Computed values

With r2SCAN+rVV10, we obtain for NaTl2AgI4 [P2/m] a ⟨q_Bader⟩(Na) of 0.86 e, a ⟨q_Bader⟩(Tl) of 0.58 e, a ⟨q_Bader⟩(Ag) of 0.42 e and a ⟨q_Bader⟩(I) of -0.61 e.
Calculations on Sc2AgC [R-3m] with r²SCAN yield a ⟨q_Bader⟩(Sc) of 1.63 e, a ⟨q_Bader⟩(Ag) of -1.03 e and a ⟨q_Bader⟩(C) of -2.23 e.
Calculations on Sr2CuFeO3S [P4/nmm] with r²SCAN yield a ⟨q_Bader⟩(Sr) of 1.57 e, a ⟨q_Bader⟩(Cu) of 0.43 e, a ⟨q_Bader⟩(Fe) of 1.71 e, a ⟨q_Bader⟩(O) of -1.36 e and a ⟨q_Bader⟩(S) of -1.18 e.
With r2SCAN+rVV10, we obtain for SbSe6IF6 [P2/c] a ⟨q_Bader⟩(Sb) of 3.39 e, a ⟨q_Bader⟩(Se) of 0.14 e, a ⟨q_Bader⟩(I) of 0.16 e and a ⟨q_Bader⟩(F) of -0.73 e.
Calculations on Ca3Ni8Cu [R3m] with r²SCAN yield a ⟨q_Bader⟩(Ca) of 1.26 e, a ⟨q_Bader⟩(Ni) of -0.46 e and a ⟨q_Bader⟩(Cu) of -0.08 e.
Calculations on Rb3InOS2 [C2/m] with r2SCAN+rVV10 yield a ⟨q_Bader⟩(Rb) of 0.81 e, a ⟨q_Bader⟩(In) of 1.44 e, a ⟨q_Bader⟩(O) of -1.33 e and a ⟨q_Bader⟩(S) of -1.26 e.
With r2SCAN+rVV10, we obtain for Cs2VSe3 [Cmcm] a ⟨q_Bader⟩(Cs) of 0.79 e, a ⟨q_Bader⟩(V) of 1.44 e and a ⟨q_Bader⟩(Se) of -1.01 e.
Calculations on Rb2BiInTe4 [I-42m] with r2SCAN+rVV10 yield a ⟨q_Bader⟩(Rb) of 0.78 e, a ⟨q_Bader⟩(Bi) of 0.74 e, a ⟨q_Bader⟩(In) of 0.80 e and a ⟨q_Bader⟩(Te) of -0.78 e.
With r²SCAN, we obtain for La4Ru2In5 [P2/m] a ⟨q_Bader⟩(La) of 1.26 e, a ⟨q_Bader⟩(Ru) of -1.28 e and a ⟨q_Bader⟩(In) of -0.49 e.
With r²SCAN, we obtain for Ba2LaSbO6 [Fm-3m] a ⟨q_Bader⟩(Ba) of 1.60 e, a ⟨q_Bader⟩(La) of 2.10 e, a ⟨q_Bader⟩(Sb) of 3.04 e and a ⟨q_Bader⟩(O) of -1.39 e.
With r2SCAN+rVV10, we obtain for C2H7ClN4S [P21/c] a ⟨q_Bader⟩(C) of 1.30 e, a ⟨q_Bader⟩(H) of 0.49 e, a ⟨q_Bader⟩(N) of -1.31 e, a ⟨q_Bader⟩(S) of 0.01 e and a ⟨q_Bader⟩(Cl) of -0.77 e.
Calculations on V2Pt9Ga [P4/mmm] with r²SCAN yield a ⟨q_Bader⟩(V) of 1.44 e, a ⟨q_Bader⟩(Pt) of -0.42 e and a ⟨q_Bader⟩(Ga) of 0.95 e.
With r²SCAN, we obtain for La5Pb3P [P63/mcm] a ⟨q_Bader⟩(La) of 1.42 e, a ⟨q_Bader⟩(Pb) of -1.79 e and a ⟨q_Bader⟩(P) of -1.71 e.
With r2SCAN+rVV10, we obtain for KNaOsCl6 [P312] a ⟨q_Bader⟩(K) of 0.87 e, a ⟨q_Bader⟩(Na) of 0.88 e, a ⟨q_Bader⟩(Os) of 1.55 e and a ⟨q_Bader⟩(Cl) of -0.55 e.
With r²SCAN, we obtain for Ta5Ga2Sn [Fmmm] a ⟨q_Bader⟩(Ta) of 0.57 e, a ⟨q_Bader⟩(Ga) of -0.94 e and a ⟨q_Bader⟩(Sn) of -0.95 e.
With r²SCAN, we obtain for YAuSi [P63/mmc] a ⟨q_Bader⟩(Y) of 1.82 e, a ⟨q_Bader⟩(Au) of -1.63 e and a ⟨q_Bader⟩(Si) of -0.20 e.
With r²SCAN, we obtain for RbBiGeO4 [P21/m] a ⟨q_Bader⟩(Rb) of 0.88 e, a ⟨q_Bader⟩(Bi) of 1.91 e, a ⟨q_Bader⟩(Ge) of 2.38 e and a ⟨q_Bader⟩(O) of -1.29 e.
With r2SCAN+rVV10, we obtain for Li2(N2H4)(BH4)2 [P212121] a ⟨q_Bader⟩(Li) of 0.90 e, a ⟨q_Bader⟩(B) of 1.78 e, a ⟨q_Bader⟩(N) of -0.83 e and a ⟨q_Bader⟩(H) of -0.31 e.
Calculations on NiIr2Pd [R-3m] with r²SCAN yield a ⟨q_Bader⟩(Ni) of 0.35 e, a ⟨q_Bader⟩(Ir) of -0.19 e and a ⟨q_Bader⟩(Pd) of 0.03 e.
With r2SCAN+U, we obtain for Sr2La3CoFe4O15 [R3m] a ⟨q_Bader⟩(Sr) of 1.62 e, a ⟨q_Bader⟩(La) of 2.18 e, a ⟨q_Bader⟩(Co) of 1.51 e, a ⟨q_Bader⟩(Fe) of 1.93 e and a ⟨q_Bader⟩(O) of -1.27 e.
With r2SCAN+rVV10, we obtain for (BBrCl2)(BBr3) [Pm] a ⟨q_Bader⟩(B) of 1.86 e, a ⟨q_Bader⟩(Br) of -0.57 e and a ⟨q_Bader⟩(Cl) of -0.71 e.
With r2SCAN+rVV10, we obtain for Y3AuSe2 [Immm] a ⟨q_Bader⟩(Y) of 1.76 e, a ⟨q_Bader⟩(Au) of -2.18 e and a ⟨q_Bader⟩(Se) of -1.55 e.
With r²SCAN, we obtain for ScHfCu2Ge2 [P3m1] a ⟨q_Bader⟩(Sc) of 1.52 e, a ⟨q_Bader⟩(Hf) of 1.50 e, a ⟨q_Bader⟩(Cu) of -0.49 e and a ⟨q_Bader⟩(Ge) of -1.02 e.
With r²SCAN, we obtain for YGa2Al [P4/mmm] a ⟨q_Bader⟩(Y) of 1.41 e, a ⟨q_Bader⟩(Ga) of -0.72 e and a ⟨q_Bader⟩(Al) of 0.04 e.
Calculations on La6RuIr2Br3 [C2/m] with r2SCAN+rVV10 yield a ⟨q_Bader⟩(La) of 1.39 e, a ⟨q_Bader⟩(Ru) of -1.84 e, a ⟨q_Bader⟩(Ir) of -1.99 e and a ⟨q_Bader⟩(Br) of -0.85 e.
With r2SCAN+rVV10, we obtain for Sr2Au2SbP [P-6m2] a ⟨q_Bader⟩(Sr) of 1.47 e, a ⟨q_Bader⟩(Au) of -0.78 e, a ⟨q_Bader⟩(Sb) of -0.46 e and a ⟨q_Bader⟩(P) of -0.91 e.
Calculations on C22H24O6S2 [P-1] with r2SCAN+rVV10 yield a ⟨q_Bader⟩(C) of 0.25 e, a ⟨q_Bader⟩(H) of 0.07 e, a ⟨q_Bader⟩(O) of -1.18 e and a ⟨q_Bader⟩(S) of -0.02 e.
Calculations on Zr5Ga2Al [I4/mcm] with r²SCAN yield a ⟨q_Bader⟩(Zr) of 0.98 e, a ⟨q_Bader⟩(Ga) of -1.61 e and a ⟨q_Bader⟩(Al) of -1.67 e.
Calculations on Cs2Y2Bi2S [I4/mmm] with r2SCAN+rVV10 yield a ⟨q_Bader⟩(Cs) of 0.70 e, a ⟨q_Bader⟩(Y) of 1.74 e, a ⟨q_Bader⟩(Bi) of -1.67 e and a ⟨q_Bader⟩(S) of -1.53 e.
Calculations on Mn2Co3Ga [Cmmm] with r²SCAN yield a ⟨q_Bader⟩(Mn) of 0.49 e, a ⟨q_Bader⟩(Co) of -0.38 e and a ⟨q_Bader⟩(Ga) of 0.17 e.
With r²SCAN, we obtain for AgGa4Al5 [C2/m] a ⟨q_Bader⟩(Ag) of -0.72 e, a ⟨q_Bader⟩(Ga) of -0.56 e and a ⟨q_Bader⟩(Al) of 0.59 e.
Calculations on A-site-ordered perovskite TbCu3Fe4O12 with r2SCAN+U yield a ⟨q_Bader⟩(Tb) of 2.22 e, a ⟨q_Bader⟩(Cu) of 1.27 e, a ⟨q_Bader⟩(Fe) of 1.93 e and a ⟨q_Bader⟩(O) of -1.15 e.